Computed values

## La2CrReO8 [P-1]
r2SCAN results
net magnetic moment μ: 0.00 Bohr magnetons per atom

## Ca2BiF7 [I4/mmm]
HSE06 results
volume: 12.8 Å³ per atom

## Sr3Co2O7 [I4/mmm]
r2SCAN results
remark: the magnetic order is undecided
net magnetic moment μ: 0.00 Bohr magnetons per atom

## TlY₃Se₅ [P2₁/m, monoclinic]
r2SCAN+rVV10 results
remark: the crystal is unstable
energy change ΔE on giving off solid Se: 1.23 eV per atom